{"compound": "TiO2:In,Li (rutile, 2 In_Ti + 2 Li_i in 8 f.u.)", "system": "lowest arrangement found, stress-free, space group C2, the ideal rutile cell's axes a ≤ b, single domain at 0 K and fixed strain", "method": "DFT-PBEsol", "remark": "the same calculation in r2SCAN+rVV10 missed its lab check; the cell is polar, so this may be a frozen ferroelectric's response; undoped rutile TiO2 comes out much too soft", "minimum principal static relative permittivity": 21.9, "middle principal value of the diagonalised static permittivity tensor": 66.9, "largest principal static dielectric constant": 96.9}
{"compound": "amorphous SiO2 surface with 4.1 OH groups per nm²", "system": "band of the O-H stretch of OH bonded to Si (2 modes per cell) at the reacting site before the step O-H* + SiHCl3 → O-SiHCl2* + HCl, 1.5 nm² cell", "method": "DFT-PBEsol", "remark": "not checked against measurements; one small patch, and a learned potential made the glass; rough, from few k-points", "IIR per cell (in-plane, x + y) [km/mol]": 160}
{"compound": "0.463 at.% In-substituted Ge (Fd-3m, impurity density 2.0×10²⁰ cm⁻³)", "system": "periodic array of neutral dopants, at the undoped r2SCAN lattice, no spin-orbit coupling, conduction band edge taken at L", "method": "TASK on r2SCAN geometries", "remark": "the same calculation in HSE06 missed its lab check; the band edge that is followed isn't the host's outermost in this method", "calculated Δ(EC − EV) on doping for the host-like band edges [eV]": -0.028}
{"compound": "amorphous InGaZnO4 of low density (5.24 g/cm³)", "system": "In atom (neighbours O at 2.10, 2.11, 2.12, 2.14 and 2.17 Å; nearest metal Ga at 3.13 Å; 4.79 Å from the defect) at an O vacancy (charge +1; the missing O was bonded to 2 Ga and 2 Zn; nearest metals Ga at 1.7 Å, Zn at 2.1 Å, Zn at 2.3 Å, Ga at 2.6 Å and Zn at 3.5 Å)", "method": "DFT-r2SCAN", "remark": "a learned potential made the glass; the structure isn't a minimum in HSE06; this form is never the stable one in HSE06", "s-orbital spin population in the atom's PAW sphere [electrons]": 0.005, "spin-up minus spin-down p occupancy of the atom's PAW sphere [electrons]": 0.003, "d contribution to the atomic spin moment inside the PAW sphere [electrons]": 0.001}
{"compound": "Si dangling bond (backed by two O and one Si) with added SH near the interface of SiO2 on Si(110)", "system": "1.4 Å into the amorphous SiO2 from interface 1", "method": "DFT-HSE06", "remark": "one site in one model; shallow levels aren't counted; a lower structure may be missing", "equilibrium charge state for any Fermi level position in the Si gap [e]": 0.00}
{"compound": "a free-standing (010) film of 6 cation layers cut from monoclinic (P21/c) ZrO2", "system": "with 1 × (O added as a peroxide) on each face per 27 Å² cell", "method": "r2SCAN+rVV10", "remark": "not checked against measurements; rough", "energy of an S = 1 state with respect to the S = 0 state [eV]": 4.2}
{"compound": "monoclinic HfO2", "system": "N substituting for O, charge +4, at a 3-fold site of O, C1 symmetry, atom: the defect's N, with 2 O and 3 Hf as neighbours", "method": "DFT-r2SCAN", "highest single-atom vibrational wavenumber with all other atoms frozen [cm^-1]": 907, "Einstein wavenumber along the intermediate principal axis (all other atoms fixed) [cm^-1]": 754, "Einstein wavenumber along the softest principal axis (all other atoms fixed) [cm^-1]": 314}
{"compound": "gaseous BCl2(OH2)", "system": "name: aquadichloroboron", "method": "ωB97M-V//ωB97X-D3(BJ)", "remark": "not checked against measurements", "vertical IP [eV]": 7.19, "IP_ad [eV]": 5.54, "EA (adiabatic, anion made up of loosely associated fragments) [eV]": 1.66, "vertical detachment energy of the anion (weakly bound fragments) [eV]": 2.73}
{"compound": "polar orthorhombic (Pca21) HfO2 with Gd on 6.25% of the cation sites and compensating vacancies on 1.56% of the O sites", "system": "(111) film at -1% biaxial strain, one quasi-random Hf30Gd2O63 cell", "method": "r2SCAN+rVV10", "remark": "not checked against measurements", "unit-cell dimension a [Å]": 5.223, "b [Å]": 5.020, "c [Å]": 5.068}
{"compound": "the reaction SiCl2F2* → SiCl2F* + F* on Si-terminated NbSi2(10-12)", "method": "RPBE//rev-vdW-DF2", "saddle-point energy with respect to the gaseous reactant [eV]": 1.24}
{"compound": "BHOC(CH3)(CHC(CH3)(O))* → BH* + acac* on Rh(211)", "system": "acac: acetylacetonate", "method": "optB88-vdW//rev-vdW-DF2", "remark": "not checked against measurements; a bond is so stretched that an adsorbate may be little more than its pieces", "reaction energy with each species adsorbed separately [eV]": -0.06}
{"compound": "pair of neutral H and Na atoms in vacuum", "system": "lowest electronic state found, spin-unrestricted", "method": "scalar-relativistic r2SCAN", "spin-squared expectation value ⟨S²⟩ at 0.25 Å": 0.00, "spin-squared expectation value ⟨S²⟩ at 0.3 Å": 0.00, "spin-squared expectation value ⟨S²⟩ at 0.35 Å": 0.00, "spin-squared expectation value ⟨S²⟩ at 0.4 Å": 0.00, "spin-squared expectation value ⟨S²⟩ at 0.45 Å": 0.00, "spin-squared expectation value ⟨S²⟩ at 0.5 Å": 0.00}
{"compound": "Ti at the Σ7 symmetric tilt GB with (321) boundary plane and [-111] rotation axis in fcc Cu", "system": "one solute atom per 0.96 nm²", "method": "DFT-PBEsol", "remark": "the same calculation in r2SCAN missed its lab check", "E_seg,min (from a bulk Cu substitutional site, negative if bound) [eV]": -0.58}
{"compound": "gas-phase dissociation RhMe(CO)2 → RhMe(CO) + CO", "method": "B2GP-PLYP-D3(BJ)//ωB97X-D3(BJ)", "remark": "not checked against measurements", "dissociation energy at 0 K [eV]": 1.55}
{"compound": "SiZr2", "space_group": "I4/mcm, no. 140", "method": "r2SCAN with spin–orbit coupling", "remark": "not checked against measurements", "electron-phonon coupling constant λ": 0.218, "electron–phonon transport coupling parameter λtr for current along a": 0.220, "transport electron-phonon coupling strength λtr for current along c": 0.249, "Allen-Dynes logarithmic average phonon frequency [meV]": 21.5}
{"compound": "gaseous Hf(MeCp)2Me(OMe)⁺", "system": "doublet, cation of: methoxo(methyl)bis(methylcyclopentadienyl)hafnium", "method": "ωB97X-D3(BJ)", "Hirshfeld atomic charge of Hf [e]": 0.62, "least positive Hirshfeld charge on one methylcyclopentadienyl ligand [e]": 0.14, "most positive Hirshfeld charge on one methylcyclopentadienyl ligand [e]": 0.15, "Hirshfeld charge on the CH₃ ligand [e]": 0.23, "total Hirshfeld charge of the OCH₃ ligand [e]": -0.15, "net Hirshfeld spin population at the Hf site": 0.16}
{"compound": "a-In–Ga–Zn–O with cation ratio In:Ga:Zn = 2:1:1", "system": "O atom (bonded to 3 In and 1 Zn; 2.71 Å from the defect) at interstitial H (charge -1; as a hydroxyl; nearest metals In at 2.6 Å, Zn at 2.6 Å, In at 2.6 Å, In at 2.6 Å and Zn at 2.7 Å)", "method": "DFT-r2SCAN", "remark": "such values missed their lab check; a learned potential made the glass; it may ionize in a larger cell; metals trap two of the electrons, and in HSE06 such forms are almost never as stable as charge +1", "¹⁷O C_Q [MHz]": 2.61, "quadrupolar asymmetry": 0.73}
{"compound": "gaseous Si(iBu)Cl3⁻", "system": "doublet, anion of: trichloro(isobutyl)silane", "method": "ωB97X-D3(BJ)", "centre-to-ligand Si–C distance [Å]": 1.896, "smallest silicon–chlorine internuclear separation (central atom to ligand) [Å]": 2.122, "longest centre–ligand distance r_max(Si–Cl) [Å]": 2.287, "minimum C-Si-Cl angle [degrees]": 95, "maximum C-Si-Cl angle [degrees]": 103, "narrowest Cl–Si–Cl angle [degrees]": 97}
{"compound": "pair of neutral Cr and Se atoms in vacuum", "system": "lowest electronic state found, relative to the separate atoms", "method": "scalar-relativistic CCSD(T)", "remark": "not checked against measurements; less sure, as one determinant describes the pair poorly", "V(r = 2 Å) [eV]": -2.162}
{"compound": "a-In–Ga–Zn–O with cation ratio In:Ga:Zn = 2:2:1", "system": "O atom (bonded to 3 In and 1 Ga; 3.76 Å from the defect) at interstitial H (charge -1; as a hydroxyl; nearest metals Ga at 2.6 Å, In at 2.6 Å, Ga at 2.6 Å, In at 2.7 Å and Ga at 3.1 Å)", "method": "LAK on r2SCAN geometries", "remark": "such values missed their lab check; a learned potential made the glass; it may ionize in a larger cell; metals trap two of the electrons, and in HSE06 such forms are almost never as stable as charge +1", "¹⁷O C_Q [MHz]": 3.42}
{"compound": "NH2N adsorbed on N-terminated ε-TaN(10-11)", "method": "rev-vdW-DF2", "minimum bond length from adsorbed-species nitrogen to surface tantalum [Å]": 2.07, "N–N bond length in the adsorbate [Å]": 1.44, "longest nitrogen-hydrogen bond length in the adsorbate [Å]": 1.03}
{"compound": "gaseous Bi(vinyl)3", "method": "PBE0-D3(BJ)", "dipole moment [D]": 0.02, "HOMO energy, E_HOMO [eV]": -6.74, "calculated H-L gap [eV]": 6.20, "zero-point vibrational correction [kJ/mol]": 328.1, "standard molar entropy S°_m(298 K) [J/(mol K)]": 416, "harmonic vibrational frequency of the most intense IR band [cm^-1]": 1255}
{"compound": "gas-phase dissociation Ir(iPr-amd)(CO)2 → Ir(CO)2 + iPr-amd", "system": "iPr-amd: N,N'-diisopropylacetamidinato", "method": "r2SCAN-D4//ωB97X-D3(BJ)", "remark": "not checked against measurements", "dissociation energy at 0 K [eV]": 4.52}
{"compound": "(100) face of β-ZrF4", "system": "top Zr atom (originally bonded to 6 F) carrying 3 H (the surface has 3 F fewer), 1.54 nm² cell", "method": "r2SCAN+rVV10", "Bader charge q of the zirconium atom [e]": 2.64, "Σq_Bader over the ligands [e]": -1.59, "outward relaxation of the Zr atom [Å]": -0.35, "d_min(Zr–surface) [Å]": 2.08, "remaining surface coordination of the Zr atom, ligands excluded": 3}